Calculated properties

At the HSE06 ΔSCF on r²SCAN+rVV10 geometries level, a C atom (in C7H5O2Ru; bonded to O and Ru; one of 2 alike) of the adsorbed product of the step O-H* + RuCpEt(CO)2 → O-Ru(C5H5)(CO)2* + C2H6 on α-cristobalite SiO2(101) with 4.9 single silanols per nm² (coverage 0.61 per nm²) (remark: its lab check passed, but had no case like this; the product may have lower forms) shows a binding energy E_b of the carbon 1s level with respect to the vacuum level of the surface without adsorbates (calibrated to one measured line) of 294.01 eV.